Simulation summary

ScSb$_3$Se$_4$TeS (space group Pm) by HSE06+D3 -> shortest bond length from Sc to its first coordination sphere 2.706 Å, maximum first-shell Sc–neighbour separation r$_{max}$ 2.804 Å